Simulation summary

r²SCAN predicts that the 193Ir Mössbauer parameters of Mg5IrPt4 in No. 123 has an isomer shift against Ir metal (Ir) of -0.42 mm/s.
r²SCAN gives the 193Ir Mössbauer spectrum of Ta2MoIr in P4/mmm an isomer shift against Ir metal (Ir) of 1.37 mm/s.
r2SCAN+rVV10 gives the 193Ir Mössbauer parameters of GeIrS3 in No. 11 an isomer shift against Ir metal (Ir) of -0.58 mm/s.
r²SCAN gives the 193Ir Mössbauer parameters of Fe2Ni9Ir in No. 123 an isomer shift against Ir metal (Ir) of 0.77 mm/s.
r²SCAN predicts that the 193Ir Mössbauer parameters of Y4Rh3Ir in No. 123 has an isomer shift against Ir metal (Ir) of 1.79 mm/s.
r²SCAN predicts that the 193Ir Mössbauer parameters of SrIrF6 in No. 148 has an isomer shift against Ir metal (Ir) of -1.72 mm/s.
r²SCAN predicts that the 193Ir Mössbauer spectrum of ScCoIr in Imma has an isomer shift against Ir metal (Ir) of 1.44 mm/s.
r²SCAN gives the 193Ir Mössbauer spectrum of UIr in Cmcm an isomer shift against Ir metal (Ir) of 2.94 mm/s.
r²SCAN gives the 193Ir Mössbauer parameters of CaIr2Zn3 in No. 63 an isomer shift against Ir metal (Ir) of 0.01 mm/s.
r²SCAN gives the 193Ir Mössbauer parameters of RuIrSi2 in No. 8 an isomer shift against Ir metal (Ir) of -0.51 mm/s.
r²SCAN gives the 193Ir Mössbauer parameters of MnNi6Ir2 in No. 2 an isomer shift against Ir metal (Ir) of 0.97 mm/s.
r²SCAN gives the 193Ir Mössbauer spectrum of La6Ir2Pt in P-31m an isomer shift against Ir metal (Ir) of 3.78 mm/s.